Formula; Symmetry; System; Method; Remark; Log10 of the vacancies per host atom needed to trap half of the He (100 °C); Log10 of the vacancies per host atom needed to trap half of the He (400 °C); Log10 of the vacancies per host atom needed to trap half of the He (800 °C)
TiSi; Pnma, No. 62; helium trapped by the silicon vacancy; DFT-r2SCAN; not checked against measurements; -39.6; -22.0; -13.9